## ordered Al₁.₅Ga₀.₅O₃ in Cm
PBE results
cell length a: 12.10 Å
lattice parameter b: 2.982 Å
c lattice constant: 5.720 Å
calculated density: 4.086 g/cm3
average nearest-neighbor distance ⟨dNN⟩: 1.812 Å
interaxial angle β in the conventional cell: 103.7 deg

## anti-CdCl2-type dicesium oxide in R-3m, at p = 1.5 GPa
r2SCAN results
relative volume variation: -10.09 %